[r2SCAN+rVV10] I-42d SiO2 (001) (distorted by relaxation)/Fm-3m ZrN (100) (remark: this method missed its lab check): electronic contribution to the film's out-of-plane dielectric constant = 2.25
[r2SCAN+rVV10] P42/nmc ZrO2 (101)/Fm-3m Pt (111) (remark: this method missed its lab check): electronic contribution to the film's out-of-plane dielectric constant = 5.12
[r2SCAN+rVV10] P63mc BeO (11-20)/Fm-3m VN (100) (remark: this method missed its lab check): electronic contribution to the film's out-of-plane dielectric constant = 2.95
[r2SCAN+rVV10] I-42m Zr3GeO8 (101)/P-6m2 WN (0001) (remark: this method missed its lab check): electronic contribution to the film's out-of-plane dielectric constant = 4.86
[r2SCAN+rVV10] Pmc21 AlGaN2 (010)/Im-3m W (100) (remark: this method missed its lab check): electronic contribution to the film's out-of-plane dielectric constant = 4.75
[r2SCAN+rVV10] Pm-3m BaZrO3 (110)/Fm-3m CoSi2 (110) (remark: this method missed its lab check): electronic contribution to the film's out-of-plane dielectric constant = 4.53
[r2SCAN+rVV10] I-42m Zr3GeO8 (101)/Fm-3m Al (111), which rearranged (remark: this method missed its lab check): electronic contribution to the film's out-of-plane dielectric constant = 4.86
[r2SCAN+rVV10] P41212 TeO2(101) on Im-3m Ta(100) (remark: this method missed its lab check): electronic contribution to the film's out-of-plane dielectric constant = 5.27
[r2SCAN+rVV10] P42/nmc HfO2(001), distorted by relaxation, on Fm-3m HfN(100) (remark: this method missed its lab check): electronic contribution to the film's out-of-plane dielectric constant = 4.62
[r2SCAN+rVV10] Fd-3m La2Hf2O7(110) on Fm-3m Al(110) (remark: this method missed its lab check): electronic contribution to the film's out-of-plane dielectric constant = 4.33
[r2SCAN+rVV10] P42/nmc HfO2 (001) (distorted by relaxation)/Fm-3m TiC (100) (remark: this method missed its lab check): electronic contribution to the film's out-of-plane dielectric constant = 4.60
[r2SCAN+rVV10] Pnma YScO3 (100)/Fm-3m NiSi2 (110) (remark: this method missed its lab check): electronic contribution to the film's out-of-plane dielectric constant = 4.43
[r2SCAN+rVV10] P-3m1 Mg(OH)2(0001) on monolayer WS2 (remark: this method missed its lab check): electronic contribution to the film's out-of-plane dielectric constant = 2.55
[r2SCAN+rVV10] P42/mnm MgF2 (100)/Pm-3m RuAl (100) (remark: this method missed its lab check): electronic contribution to the film's out-of-plane dielectric constant = 1.96
[r2SCAN+rVV10] Fm-3m HfO2 (110) (distorted by relaxation)/P4/mmm TiAl (101), which rearranged (remark: this method missed its lab check): electronic contribution to the film's out-of-plane dielectric constant = 4.94
[r2SCAN+rVV10] Pnma LaScO3(100) on monolayer WSe2 (remark: this method missed its lab check): electronic contribution to the film's out-of-plane dielectric constant = 4.65
[r2SCAN+rVV10] P42/mnm MgF2 (100)/Fm-3m HfN (100) (remark: this method missed its lab check): electronic contribution to the film's out-of-plane dielectric constant = 1.96
[r2SCAN+rVV10] P21 HfZrO4 (10-2)/Fm-3m Al (111) (remark: this method missed its lab check): electronic contribution to the film's out-of-plane dielectric constant = 4.85
[r2SCAN+rVV10] P4/nmm LaOCl (001)/Im-3m Nb (110) (remark: carriers leaked into the film; this method missed its lab check): electronic contribution to the film's out-of-plane dielectric constant = 3.95
[r2SCAN+rVV10] Fm-3m CaF2(110) on Pm-3m FeCo(110) (remark: this method missed its lab check): electronic contribution to the film's out-of-plane dielectric constant = 2.21
[r2SCAN+rVV10] P21/c ZrO2 (110)/Fm-3m Au (100) (remark: this method missed its lab check): electronic contribution to the film's out-of-plane dielectric constant = 4.99
[r2SCAN+rVV10] P41212 TeO2 (101)/Fm-3m Pd (110) (remark: this method missed its lab check): electronic contribution to the film's out-of-plane dielectric constant = 5.24
[r2SCAN+rVV10] Pn-3m SiC2N4 (100) (distorted by relaxation)/P-6m2 WN (10-10) (remark: this method missed its lab check): electronic contribution to the film's out-of-plane dielectric constant = 2.40
[r2SCAN+rVV10] Pnma CaZrO3 (010)/P4/mmm TiAl (110) (remark: this method missed its lab check): electronic contribution to the film's out-of-plane dielectric constant = 4.23